{"formula": "Sc2ZnSb (scandium zinc antimonide)", "sg": "Amm2", "xc": "PET-OMAD-S (machine-learned potential)", "lowest Γ-point phonon frequency excluding acoustic modes (imaginary reported as negative) [cm⁻¹]": 82.69}
{"formula": "NbCdBr4 (niobium cadmium bromide)", "sg": "C2/m", "xc": "r²SCAN+D3(BJ)", "lowest Γ-point phonon frequency excluding acoustic modes (imaginary reported as negative) [cm⁻¹]": 49.05}
{"formula": "ordered Hg0.5Zn0.5S", "sg": "Pna21", "case": "+2% biaxial strain parallel to (001)", "xc": "PET-MAD-S 1.6 (machine-learned potential)", "lowest Γ-point phonon frequency excluding acoustic modes (imaginary reported as negative) [cm⁻¹]": 27.43}
{"formula": "ordered Sn0.5Ge0.5", "sg": "Cm", "xc": "PET-MAD-S 1.6 (machine-learned potential)", "lowest Γ-point phonon frequency excluding acoustic modes (imaginary reported as negative) [cm⁻¹]": 38.18}
{"formula": "TiTaHfAl5", "sg": "P4/mmm", "xc": "GGA-PBEsol", "lowest Γ-point phonon frequency excluding acoustic modes (imaginary reported as negative) [cm⁻¹]": 117.4, "phonon-limited basal-plane resistivity at 300 K [μΩ-cm]": 15.35, "c-axis electron-phonon resistivity at 300 K [μΩ-cm]": 27.71, "λe-ph": 0.190, "electron mean free path at 300 K [nm]": 11.32}
{"formula": "ilmenite NiTiO3", "case": "uniaxial [0001] strain of -1.5%, laterally clamped", "xc": "r²SCAN", "remark": "not the ground state", "lowest Γ-point phonon frequency excluding acoustic modes (imaginary reported as negative) [cm⁻¹]": 200.2}
{"formula": "rhombohedral perovskite BiAlO3", "case": "+0.8% biaxial strain parallel to (11-20)", "xc": "GGA-PBEsol", "lowest Γ-point phonon frequency excluding acoustic modes (imaginary reported as negative) [cm⁻¹]": 78.82, "average high-frequency dielectric constant": 6.132, "mean long-wavelength refractive index": 2.476}
{"formula": "Sc3Au2Zn", "sg": "P4/mmm", "xc": "MACE-MPA-0 (machine-learned potential)", "lowest Γ-point phonon frequency excluding acoustic modes (imaginary reported as negative) [cm⁻¹]": 51.14}